Computed values

tetragonal PbPdF4 (I4/mcm) | optB86b-vdW | atomic volume 15.8 A^3/atom
orthorhombic YIrSi (Pnma) | DFT-r2SCAN | atomic volume 17.9 A^3/atom